DFT results

| compound | symmetry | method | D(E) averaged from about 0.4 eV below to about 0.4 eV above EF [states/eV per atom] |
|---|---|---|---|
| Ti-Cu-Al compound Ti₂CuAl | Pmmm, no. 47 | PBEsol | 0.951 |